DFT results

a-SiO2 with an OH site density of 4.1 sites/nm², tricarbonyl(trimethylenemethane)ruthenium adsorbed on a full inhibitor layer of (dimethylamino)trimethylsilane (bound by SiMe3(NMe2) + H* → SiC3H9* + C2H7N; 2.8 per nm²), less one molecule per cell,, supercell area 1.45 nm², p_gas = 10 Pa
functional: transition-state theory on r2SCAN+rVV10
remark: not checked against measurements; one patch of a glass that a learned potential made; the slab has a lower form; with estimated vibrations
log10 θ_mol,eq (fractional, non-reactive) at 250 °C: -8.1

clean Mo(110) surface, MoO2Cl2 adsorbed on a full inhibitor layer of CF3COOH (bound by CF3COOH → C2OF3* + O* + ½ H2; 3.9 per nm²), supercell area 1.54 nm², p_gas = 10 Pa
functional: transition-state theory on r2SCAN+rVV10
remark: not checked against measurements; with estimated vibrations
log10 θ_mol,eq (fractional, non-reactive) at 400 °C: -0.5

bare Cu(111), (cyclopentadienyl)tris(dimethylamido)hafnium adsorbed on a full inhibitor layer of HCOOH (bound by HCOOH → CHO2* + ½ H2; 6.7 per nm²), less one molecule per cell,, 1.48 nm² cell, gas at 10 Pa
functional: transition-state theory on rev-vdW-DF2//r2SCAN+rVV10
remark: not checked against measurements; the inhibitors move aside, over an unknown barrier; with estimated vibrations
log10 θ_mol,eq (fractional, non-reactive) at 250 °C: -7.2

amorphous Al2O3 with 7.2 OH per nm², bis(ethylbenzene)molybdenum adsorbed on a full inhibitor layer of aniline (bound by aniline + OH* → C6H6N* + H2O; 4.5 per nm²), 1.11 nm² cell, gas at 10 Pa
functional: transition-state theory on rev-vdW-DF2//r2SCAN+rVV10
remark: not checked against measurements; crowded by its periodic images; one patch of a glass that a learned potential made; the slab has a lower form; with estimated vibrations
log10 θ_mol,eq (fractional, non-reactive) at 250 °C: -9.1